Simulation summary

1. C3O2Ti6 (C2/m, no. 12): DFT (r2SCAN) bulk modulus 213 GPa
2. F6MgRh (P312, no. 149): DFT (r2SCAN) electron band mass 36.00 m_e
3. AsAuTe4 (C2/m, no. 12): r²SCAN+rVV10 occupation n_5s per Te atom 1.9, centroid of the occupied Te 5s PDOS (EF = 0) -11.56 eV, occupation n_5p per Te atom 4.1, centroid of the occupied Te 5p PDOS (EF = 0) -3.39 eV
4. Hf8Pd3Zn (P4/mmm): DFT (r2SCAN) ωp 3.74 eV, rms electron group velocity at EF 4.41 ×10⁵ m/s, ρ0λ product 16.2 ×10⁻¹⁶ Ω m², smallest principal plasma frequency 3.13 eV, max. plasma freq. 4.02 eV, resistivity–mean free path product along the best axis 14.0 ×10⁻¹⁶ Ω m²
5. GeRu4Ta3 (Pmmm, no. 47): DFT (r2SCAN) average Ta Bader charge 1.28 e, average Ru Bader charge -0.96 e, average Ge Bader charge 0.00 e
6. EuI6Rb4 (R-3c, no. 167): r²SCAN+rVV10 μ0M 0.16 T
7. FeInO6Pt (P42nm, no. 102): r²SCAN+U electron band mass 2.60 m_e
8. Cs2Mg(SeO4)2·6H2O (P21/c, no. 14): DFT (r2SCAN) formation energy per atom -1.3 eV/atom
9. Rb2LiCmCl6 (Fm-3m, no. 225): r²SCAN+rVV10 site-projected magnetic moment of curium 6.64 μ_B
10. Fe3MnSi8 (P4/mmm, no. 123): DFT (r2SCAN) DOS at the Fermi level 0.33 per eV per atom
11. CeK4O12Pu3 (P-1, no. 2): r²SCAN shifted to the HSE06 gap long-wavelength limit of the optical refractive index n∞ 2.17, electronic part of the relative permittivity (εel) 4.73, refractive index at a wavelength of 589 nm 2.32, Δn(λ → ∞) 0.086, birefringence at a wavelength of 589 nm 0.183, photon energy hν at the 1 per micron onset of direct absorption 2.63 eV
12. KNa2NpO5 (Immm), 237Np Mössbauer spectrum: DFT (r2SCAN) Np Mössbauer shift δ (w.r.t. NpAl2) -83 mm/s, eQV_zz(Np) -108.25 mm/s, Np-site Vzz -55.3 ×10²¹ V/m², Np quadrupolar asymmetry parameter ηQ 0.00
13. LaSc (Cmcm, no. 63): DFT (r2SCAN) ωp 1.29 eV, rms electron group velocity at EF 1.99 ×10⁵ m/s, ρ0λ product 63.3 ×10⁻¹⁶ Ω m², smallest principal plasma frequency 0.97 eV, max. plasma freq. 1.50 eV, resistivity–mean free path product along the best axis 47.9 ×10⁻¹⁶ Ω m²
14. CaO12P3TiW (Cc, no. 9): r²SCAN+U average Ca Bader charge 1.69 e, average Ti Bader charge 2.18 e, average W Bader charge 2.66 e, average P Bader charge 3.91 e, average O Bader charge -1.52 e
15. C11H12ClNO4S (P-1, no. 2): r²SCAN+rVV10 occupation n_2p per N atom 3.4, centroid of the occupied N 2p PDOS (E_VBM = 0) -5.34 eV, occupation n_3p per S atom 1.6, centroid of the occupied S 3p PDOS (E_VBM = 0) -7.86 eV, occupation n_3p per Cl atom 5.1, centroid of the occupied Cl 3p PDOS (E_VBM = 0) -3.88 eV
16. BaAlAs2 (Immm): r²SCAN+rVV10 occupation n_5p per Ba atom 6.0, centroid of the occupied Ba 5p PDOS (EF = 0) -13.03 eV, occupation n_3p per Al atom 1.9, occupation n_4s per As atom 1.6, centroid of the occupied As 4s PDOS (EF = 0) -10.21 eV, occupation n_4p per As atom 4.1